formula	case	theory	remark	isotropic ²⁵Mg hyperfine coupling a [MHz]	axial ²⁵Mg hyperfine coupling b (A∥ = a + 2b) [MHz]
MgO (magnesium oxide)	N–B complex (N_O–B_Mg), charge -1, spin 1/2, about Cs symmetry, nucleus: Mg with 5 O at 2.02 to 2.15 Å, 1 N at 2.09 Å and 1 B at 2.38 Å, 2.38 Å from the atom with the most spin	DFT-HSE06	this charge is never the stable one; the isotropic part lacks core polarization	-5.82	-0.15